DFT results

[LAK on r2SCAN geometries] a-InGaZnO4 cooled at a rate of 3 × 10¹² K/s, Ga atom (bonded to 5 O at 1.85 to 2.12 Å), quenched structure 5, no defects (remark: such values missed their lab check; a learned potential made the glass): quadrupole interaction constant C_Q of the ⁷¹Ga nucleus = -8.7 MHz
[HSE06 ΔSCF on r2SCAN+rVV10 geometries] (101) surface of α-cristobalite SiO2 with a single-silanol density of 4.9 nm⁻², Hf atom (in C6H19AlHfN3O2; bonded to O and 3 N) of the adsorbed product of the step Al-O-H* + Hf(NMe2)4 → Al-O-Hf(NMe2)3* + HNMe2 (earlier: AlMe3 monomer binds at O-H and loses Me as CH4, then H2O replaces the grafted group's Me with OH, releasing CH4 (twice)), surface coverage 0.61 nm⁻² (remark: not checked against measurements; the product may have lower forms; less sure for a transition metal in a compound): ΔE_b(Hf 4f7/2) with respect to Hf with 4 N nearest neighbors in gaseous Hf[N(CH3)2]4 = 0.63 eV
[ωB97M-V//ωB97X-D3(BJ)] the gas-phase dissociation GeHCl⁺ → GeH + Cl⁺ (remark: not checked against measurements): ΔE_diss(0 K) = 7.65 eV
[r2SCAN+rVV10] Ru(0001)-(2×2)-O (0.25 ML, hcp sites), reaction RuO4 → RuO3* + O*, surface cell area 1.01 nm² (remark: this method missed its lab check on barriers; a lower, reacted state exists): E_TS − E_IS, with the adsorbed state as initial state (IS) = 0.27 eV
[r2SCAN meta-GGA] amorphous In-Ga-Zn-O (In:Ga:Zn = 1:3:6), O atom (bonded to 2 Ga and 2 Zn at 1.89 to 2.15 Å), quenched structure 2, no defects (remark: such values missed their lab check; a learned potential made the glass): C_Q (e²qQ/h) of ¹⁷O = 2.85 MHz, EFG asymmetry parameter η = 0.60
[PBEsol on r2SCAN geometries] Ta in Im-3m, Ag on Ta's site (remark: not checked against measurements): Ag defect formation energy (reference: elemental bulk Ag) = 0.70 eV
[rev-vdW-DF2] N(ads) on bare Ir(111), atomic adsorption, coverage of 0.98 nm⁻² (remark: the same calculation in r2SCAN+rVV10 missed its lab check): adsorption energy, defined as E(adsorbate/surface) − E(surface) − E(free adsorbate) = -5.37 eV, adsorption energy relative to ½ N2 = -0.22 eV
[r2SCAN+rVV10//rev-vdW-DF2] ZrSi2 in Cmcm, (011)-oriented surface, outer planes as cut: Si/Si/Zr/Si2 at depths of 0.0/0.4/0.6/1.1 Å, axes: 3.7 × 14.8 × 3.7 Å (remark: not checked against measurements; the surface reconstructs far from this termination): E_vac − E_F = 4.42 eV [experimental value: ZrSi2 (Cmcm): work function 3.9 eV]